Calculated properties

1. alpha-quartz germanium(IV) oxide, Ir_Ge: DFT-HSE06 (remark: this charge state isn't settled) r_min(Ir–O), charge state q = +2 1.67 Å, off-center displacement of Ir (charge state +2) 0.30 Å, r_min(Ir–O), charge state q = +1 1.77 Å, off-center displacement of Ir (charge state +1) 0.30 Å, r_min(Ir–O), charge state q = 0 1.85 Å, off-center displacement of Ir (charge state 0) 0.22 Å
2. orthorhombic ordered Mg₀.₅Zn₀.₅O (space group Pmc2₁), Ir_Zn, alloy with ordered site occupancies: DFT-r2SCAN r_min(Ir–O), charge state q = 0 2.06 Å, off-center displacement of Ir (charge state 0) 0.27 Å
3. magnesium aluminium oxide spinel (space group Fd3̄m), Ir_Al: DFT-r2SCAN (remark: this charge state isn't settled) r_min(Ir–O), charge state q = -1 2.10 Å, off-center displacement of Ir (charge state -1) 0.00 Å, r_min(Ir–O), charge state q = -2 2.11 Å, off-center displacement of Ir (charge state -2) 0.04 Å
4. wurtzite beryllium monoxide, Ir_Be: DD-RSH-CAM r_min(Ir–O), charge state q = -3 1.98 Å, off-center displacement of Ir (charge state -3) 0.56 Å, r_min(Ir–O), charge state q = -5 2.16 Å, off-center displacement of Ir (charge state -5) 0.05 Å
5. tetragonal hafnium(IV) oxide (space group P4₂/nmc), Ir_Hf: DD-RSH-CAM (remark: this charge state isn't settled) r_min(Ir–O), charge state q = 0 1.94 Å, off-center displacement of Ir (charge state 0) 0.34 Å, r_min(Ir–O), charge state q = -1 2.03 Å, off-center displacement of Ir (charge state -1) 0.38 Å, r_min(Ir–O), charge state q = -3 2.00 Å, off-center displacement of Ir (charge state -3) 1.20 Å